Computed values

Crystal & Case & Method & Remark & Result \\
\hline
polar orthorhombic (Pca21) Hf0.5Zr0.5O2 with Si on 6.25% of the cation sites & Hf15Zr15Si2O64 SQS (one configuration), (001) film strained biaxially by -2%, collective polarization reversal with role reversal of polar and spacer layers & r2SCAN+rVV10 & - & volume per cation site (at the transition state) 32.47 Å³; calculated band gap (at the transition state) 4.70 eV \\
HfO2 in the tetragonal P42/nmc phase with 3.12% aluminum and 3.12% tantalum substitution on the cation sublattice & fully relaxed Hf30AlTaO64 supercell, one special quasi-random structure & r2SCAN+rVV10 & the tetragonal cell is distorted, and is tetragonal only on average & volume per cation site 33.12 Å³ \\